Computed values

| Crystal | Symmetry | Case | Theory | Remark | ⟨d⟩ from the V site to its 6 NNs [Å] |
|---|---|---|---|---|---|
| TaVO5 | P21/m | on the lattice of TaNbO5 | GGA-PBE | doubtful | 1.996 |
| B-vanadium(V) oxide | - | - | GGA-PBE | - | 1.936 |